Computed values

Calculations on triclinic Sr$_{3}$Ga$_{3}$N$_{5}$(2 1 $\bar{2}$) surface [P$\bar{1}$] with r²SCAN yield a γ$_{surf}$ of 0.96 J m-2.